Calculated properties

1. PtGeTe(111) (space group P213, No. 198): DFT (r2SCAN) (remark: may be polar) surface formation energy 1.06 J/m²
2. ScTiGe4(104) (space group Amm2, No. 38): DFT (r2SCAN) surface formation energy 1.23 J/m²
3. Cr8Rh (space group I4/mmm), (110) surface: DFT (r2SCAN) surface formation energy 2.38 J/m²
4. Tl2SeCl6 (space group Fm-3m), (211) surface: DFT (r2SCAN) (remark: perhaps lowered by a distortion) surface formation energy 0.12 J/m²
5. Ti5VC5(20-1) (space group C2/m, No. 12): DFT (r2SCAN) surface formation energy 1.93 J/m²
6. LiScS2(0001) (space group R-3m, No. 166): DFT (r2SCAN) (remark: may be polar) surface formation energy 1.42 J/m²
7. BiNi2BP2O10 (space group P21/m), (130) surface: r²SCAN+U surface formation energy 0.78 J/m²
8. Fe4CoAl (space group P4/mmm), (103) surface: DFT (r2SCAN) surface formation energy 2.31 J/m²